DFT results

Crystal	Symmetry	Method	Calculated VBM–CBM gap [eV]	lab value
8H-ZnS	P63mc	PBE0@PBE	4.17	band gap = 3.83 eV (8H)